CsSi3BP4 in C2/m
functional: vdW-DF-cx
ΔHf: -0.31 eV atom⁻¹

Tl4Zr3O12 in P-1
functional: r²SCAN
ΔHf: -2.12 eV atom⁻¹

TiMoTc2 in Fm-3m
functional: r²SCAN
ΔHf: -0.40 eV atom⁻¹

KNbTe2 in P6_3/mmc
functional: r²SCANh
ΔHf: -0.82 eV atom⁻¹

MnNi in P2_1/m
functional: r²SCAN
ΔHf: -0.27 eV atom⁻¹

Na2Ca3H2(PO4)2 in P21/c
functional: r²SCAN
ΔHf: -2.44 eV atom⁻¹

W5Al2B4 in Immm
functional: r²SCAN
ΔHf: -0.30 eV atom⁻¹

KTiO(OH)3 in P2_13
functional: HSE
ΔHf: -1.88 eV atom⁻¹

AlTaO4 in I4_1md
functional: LDA
ΔHf: -3.25 eV atom⁻¹

MnN in P-4m2
functional: r²SCAN
ΔHf: -0.04 eV atom⁻¹

Mo3Pd25In4 in P4mm
functional: r²SCAN
ΔHf: -0.26 eV atom⁻¹

Be4Sb5I in I-4
functional: r²SCAN+rVV10
ΔHf: 0.01 eV atom⁻¹

Sr32PbGe7N32 in C2
functional: r²SCANh
ΔHf: -0.71 eV atom⁻¹

ScCoSi in P-62m
functional: r²SCAN
ΔHf: -0.70 eV atom⁻¹

Al8OsW11O48 in P2, no spin
functional: r²SCAN
ΔHf: -2.50 eV atom⁻¹

CaSc2Se4 in R-3m
functional: HSE06+D3
ΔHf: -2.02 eV atom⁻¹